First-principles data

## Zr2B [R-3m], S_B, substituted fraction x = 1/8
r2SCAN+rVV10 results
density of states within about 0.4 eV of the Fermi energy: 0.673 states/eV per atom